Calculated properties

| compound | case | functional | remark | result |
|---|---|---|---|---|
| In-Ga-O in the amorphous phase (In:Ga at. ratio 1:5) | Ga atom (with a share of the trapped electrons; neighbours O at 1.89, 1.91 and 2.03 Å; nearest metal Ga at 2.44 Å; 2.77 Å from the defect) at interstitial H (charge -1; as a hydroxyl; nearest metals Ga at 2.2 Å, In at 2.6 Å, Ga at 2.8 Å, Ga at 2.8 Å and Ga at 3.1 Å) | r2SCAN | such values missed their lab check; a learned potential made the glass; metals trap two of the electrons, and in HSE06 such forms are almost never as stable as charge +1; includes a lasting rearrangement of the glass | quadrupole coupling C_Q of ⁷¹Ga 28.9 MHz; field-gradient asymmetry η 0.56 |
| amorphous form of Ga2O3 | Ga atom (bonded to 5 O at 1.91 to 2.03 Å), defect-free quenched configuration #6 | LAK on r2SCAN geometries | such values missed their lab check; a learned potential made the glass | quadrupole coupling C_Q of ⁷¹Ga 16.3 MHz |
| In-Ga-O in the amorphous phase (In:Ga at. ratio 1:2) | Ga atom (bonded to 4 O at 1.84 to 1.93 Å), defect-free quenched configuration #6 | LAK on r2SCAN geometries | such values missed their lab check; a learned potential made the glass | quadrupole coupling C_Q of ⁷¹Ga 21.2 MHz |
| amorphous Ga-Zn oxide (Ga:Zn = 5:1) | Ga atom (bonded to 4 O; 3.11 Å from the defect) at interstitial H (charge -1; as a hydroxyl; nearest metals Ga at 2.3 Å, Zn at 2.4 Å, Ga at 2.6 Å, Ga at 3.1 Å and Zn at 3.2 Å) | r2SCAN | such values missed their lab check; a learned potential made the glass; metals trap two of the electrons | quadrupole coupling C_Q of ⁷¹Ga 12.6 MHz; field-gradient asymmetry η 0.38 |
| amorphous In-Ga-Zn oxide (In:Ga:Zn = 1:3:6) | Ga atom (bonded to 4 O; 3.44 Å from the defect) at interstitial H (charge -1; as H on metal; nearest metals Zn at 1.6 Å, Zn at 1.8 Å, Ga at 2.5 Å, Zn at 3.1 Å and Zn at 3.3 Å) | r2SCAN | such values missed their lab check; a learned potential made the glass; usually not the lowest form at this charge | quadrupole coupling C_Q of ⁷¹Ga 15.7 MHz; field-gradient asymmetry η 0.30 |
| a-InGaZnO (In:Ga:Zn = 1:4:1) | Ga atom (bonded to 4 O; 3.25 Å from the defect) at an O vacancy holding one H (charge -1; as H on metal; the missing O was bonded to 1 In and 2 Ga; nearest metals In at 1.7 Å, Ga at 1.9 Å, Ga at 1.9 Å, Ga at 3.2 Å and Ga at 3.6 Å) | HSE06 on r2SCAN geometries | such values missed their lab check; a learned potential made the glass; metals trap two of the electrons, and in HSE06 such forms are almost never as stable as charge +1 | quadrupole coupling C_Q of ⁷¹Ga 12.3 MHz |
| amorphous In-Ga-Zn oxide (In:Ga:Zn = 3:2:1) | Ga atom (bonded to 4 O; 3.35 Å from the defect) at an O vacancy (charge 0; the missing O was bonded to 2 In and 1 Ga; nearest metals In at 1.7 Å, In at 1.9 Å, Ga at 2.6 Å, Ga at 3.1 Å and Ga at 3.4 Å) | r2SCAN | such values missed their lab check; a learned potential made the glass | quadrupole coupling C_Q of ⁷¹Ga -22.6 MHz; field-gradient asymmetry η 0.54 |
| Ga-Zn-O in the amorphous phase (Ga:Zn at. ratio 2:1) | Ga atom (bonded to 4 O; 3.96 Å from the defect) at interstitial H (charge +1; as a hydroxyl; nearest metals Ga at 2.3 Å, Ga at 2.6 Å, Ga at 2.7 Å, Ga at 3.1 Å and Ga at 3.3 Å) | LAK on r2SCAN geometries | such values missed their lab check; a learned potential made the glass; includes a lasting rearrangement of the glass | quadrupole coupling C_Q of ⁷¹Ga -14.2 MHz |